c-Si, interstitial manganese (Mn_i), charge +1, spin 2, about C3v symmetry, nucleus: Si with 4 Si at 2.34 to 2.35 Å, 4.81 Å from the atom with the most spin, mean of 3 alike by DFT-HSE06 (remark: the isotropic part lacks core polarization) => isotropic ²⁹Si hyperfine coupling a -3.51 MHz, axial ²⁹Si hyperfine coupling b (A∥ = a + 2b) -0.65 MHz
alpha-quartz SiO2, yttrium substituting for silicon (Y_Si), charge 0, spin 1/2, about C1 symmetry, nucleus: Si with 4 O at 1.60 to 1.61 Å, 3.53 Å from the atom with the most spin by r2SCAN on HSE06 geometries (remark: the isotropic part lacks core polarization) => isotropic ²⁹Si hyperfine coupling a 2.25 MHz, axial ²⁹Si hyperfine coupling b (A∥ = a + 2b) -0.44 MHz
4H-SiC (P63mc), vacancy of Si next to interstitial O, 4H polytype, charge +1, spin 1/2, on the hexagonal site of Si, about Cs symmetry, nucleus: Si with 4 C at 1.84 to 1.89 Å, 1.84 Å from the atom with the most spin, mean of 3 alike by DFT-HSE06 (remark: a lower, rearranged state exists; the isotropic part lacks core polarization) => isotropic ²⁹Si hyperfine coupling a 31.9 MHz, axial ²⁹Si hyperfine coupling b (A∥ = a + 2b) 0.74 MHz
β-Si3N4, interstitial carbon (C_i), charge +1, spin 1/2, about C1 symmetry, nucleus: Si with 3 N at 1.71 to 1.74 Å and 1 C at 1.82 Å, 1.82 Å from the atom with the most spin by r2SCAN on HSE06 geometries (remark: the isotropic part lacks core polarization) => isotropic ²⁹Si hyperfine coupling a 46.5 MHz, axial ²⁹Si hyperfine coupling b (A∥ = a + 2b) 2.68 MHz